Simulation summary

compound, symmetry, functional, theoretical energy gap [eV]
triclinic C14H16N10O8S2, P-1, HSE06, 3.1
monoclinic YAu6In, C2/m, HSE06, 0.0
rhombohedral K8H3Cl4F, R-3m, r2SCAN+rVV10, 4.5
In5AlCl8, F-43m, r2SCAN+rVV10, 3.3